Computed values

C15 LaPt2 [Fd-3m] / WC / electronic density of states near the Fermi level (within about 0.2 eV): 0.376 states/eV per atom
intermetallic WRu<sub>2</sub>Al [Fm-3m], using the NbRu<sub>2</sub>Al cell parameters / PBEsol / electronic density of states near the Fermi level (within about 0.2 eV): 1.199 states/eV per atom / avg. Fermi velocity v<sub>F</sub>: 2.335 10⁵ m/s
rock salt ScS / vdW-DF-C09 / electronic density of states near the Fermi level (within about 0.2 eV): 0.503 states/eV per atom / avg. Fermi velocity v<sub>F</sub>: 7.579 10⁵ m/s
B2 MgLa [Pm-3m], uniaxial strain ε = -2% along [001] / LDA / electronic density of states near the Fermi level (within about 0.2 eV): 0.945 states/eV per atom / avg. Fermi velocity v<sub>F</sub>: 3.964 10⁵ m/s / strain energy: 0.786 meV atom⁻¹ / uniaxial stress σ (positive in tension): -0.468 GPa